Al2GaInP4 (space group Cm), (010) face, 4.0 Å thick
functional: DFT-PBEsol
EA: 3.64 eV

FeMoP (space group Pnma), (100) face, 11.7 Å thick
functional: DFT-PBE
remark: doubtful
density of states N(E) averaged over approximately EF ± 0.2 eV: 0.963 states/eV per atom

AlGa2In3N6 (space group Cm), Si_Ga (site 1 of 2), substituted fraction x = 1/6
functional: DFT (r2SCAN)
energy of substitution: -0.48 eV

PtSeTe (space group P3m1), Rh substituting for Pt, 1 in 9
functional: r2SCAN+D3(BJ)
cell parameter a: 3.895 angstrom
c lattice constant: 5.114 angstrom
⟨d⟩ from the doped site to its 6 NNs: 2.572 angstrom
lattice volume change on a per-atom basis: -0.394 %

TiO2-II (space group Pbcn), (001) face, 4.9 Å thick
functional: DFT-PBEsol
average distance from each atom to its closest neighbor: 1.800 angstrom
slab thickness between the outermost nuclei: 3.972 angstrom
minimum atomic pair distance r_min: 1.794 angstrom

ThCl4 (space group I41/amd), (110) face, 14.9 Å thick
functional: DFT-PBEsol
specific surface energy: 0.29 J/m2

zinc-blende SiGe (space group F-43m), (110) face, hydrogen-terminated film, 6.0 Å thick
functional: DFT (r2SCAN)
computed band-gap energy: 1.79 eV
observed: Si0.5Ge0.5 (alloy, amorphous): optical gap 1.43 eV (film, hydrogenated a-Si,Ge:H, about 50 at.% Ge, magnetron sputtered, Tauc plot)

ZnMg3O4 (space group Pmm2)
functional: DFT-PBEsol
cell parameter a: 3.491 angstrom
lattice parameter b: 4.231 angstrom
c lattice constant: 6.024 angstrom

ZrHfO4 (space group C2/m), neutral V_Hf, supercell size: 36 atoms
functional: DFT-PBEsol
cell spin magnetic moment: 3.999 μ_B
max. atomic spin moment ms: 0.638 μ_B

Al3Sc2YN6 (space group C2), neutral H_i, 36-atom cell, chemical potentials of the pure elements
functional: DFT-PBE
remark: doubtful: it includes the strain energy of another functional's geometry
formation energy: 1.64 eV

Al3Co (space group Pm-3m), (111) face, 13.0 Å thick
functional: PET-OMat-S (machine-learned potential)
specific surface energy: 0.86 J/m2

Zn5S2Se2Te (space group Imm2)
functional: Stillinger-Weber (force field)
lowest Γ-point phonon frequency excluding acoustic modes (imaginary reported as negative): 50.68 cm⁻¹